Calculated properties

| Formula | Theory | Remark | Result |
|---|---|---|---|
| Mo on Hf's site in free-standing monolayer 1T-HfS2 | r²SCAN+rVV10 | a lower bound, as the guest's own compounds aren't counted; not checked against measurements | formation energy when neutral (Hf-rich, with Mo from bcc Mo) 4.07 eV; formation energy when neutral (S-rich, with Mo from bcc Mo) -1.14 eV |
| Cl_Te defect in a free-standing GaTe monolayer | HSE06 | not checked against measurements | formation energy when neutral (from Cl2 gas and solid Te) 0.54 eV |
| adsorbed titanium atom on freestanding single-layer MoS2 (2H phase) under a biaxial tensile strain of 4% | HSE06 | not checked against measurements | formation energy when neutral (from hcp Ti) 1.35 eV |
| freestanding monolayer 2H-WSe$_2$ with N$_2$ at the Se site | rev-vdW-DF2 | the same atoms are lower as another defect; not checked against measurements | formation energy when neutral (from N2 gas and solid Se) 2.99 eV |
| N adatom on a freestanding h-BN monolayer | HSE06 | not checked against measurements | formation energy when neutral (from N2 gas) 4.76 eV; formation energy when neutral (B-rich) 7.43 eV; formation energy when neutral (N-rich) 4.76 eV |
| Ni_W in free-standing monolayer 2H-WS2 | rev-vdW-DF2 | not checked against measurements | formation energy when neutral (from fcc Ni and bcc W) 4.35 eV |
| Te substituting for S in free-standing monolayer 1T-PtS2 | r²SCAN+rVV10 | a lower bound, as the guest's own compounds aren't counted; not checked against measurements | formation energy when neutral (Pt-rich, with Te from solid Te) -0.22 eV; formation energy when neutral (S-rich, with Te from solid Te) 0.33 eV |
| Al_Mo in free-standing monolayer 2H-MoTe2 | HSE06 | not checked against measurements | formation energy when neutral (from fcc Al and bcc Mo) 2.24 eV |
| Sb on Sn's site in free-standing monolayer SnO | r²SCAN+rVV10 | not checked against measurements | formation energy when neutral (from solid Sb and α-Sn) 1.83 eV |
| Sb on S's site in free-standing monolayer 1T-SnS2 | HSE06 | a lower bound, as the guest's own compounds aren't counted; not checked against measurements | formation energy when neutral (Sn-rich, with Sb from solid Sb) 1.70 eV; formation energy when neutral (S-rich, with Sb from solid Sb) 2.38 eV |
| Pd_Mo in free-standing monolayer 2H-MoSe2 | rev-vdW-DF2 | a lower bound, as the guest's own compounds aren't counted; not checked against measurements | formation energy when neutral (Mo-rich, with Pd from fcc Pd) 3.94 eV; formation energy when neutral (Se-rich, with Pd from fcc Pd) 2.09 eV |
| substitutional Zr at the Cl site in a freestanding β-ZrNCl monolayer | rev-vdW-DF2 | depends on the cell's size; not checked against measurements | formation energy when neutral (from hcp Zr and Cl2 gas) 6.08 eV |
| indium substituting for germanium in a free-standing black-phosphorus-like puckered GeSe monolayer | r²SCAN+rVV10 | not checked against measurements | formation energy when neutral (from solid In and diamond-structure Ge) -0.12 eV |
| Bi on In's site in free-standing monolayer InSe | HSE06 | not checked against measurements | formation energy when neutral (from solid Bi and solid In) 1.74 eV |
| Ga substituting for Sn in free-standing monolayer 1T-SnSe2 | r²SCAN+rVV10 | not checked against measurements | formation energy when neutral (from solid Ga and α-Sn) 0.88 eV |
| S adatom (on Se face) on free-standing Janus 2H-MoSSe monolayer | rev-vdW-DF2 | not checked against measurements | formation energy when neutral (from α-S) 1.31 eV |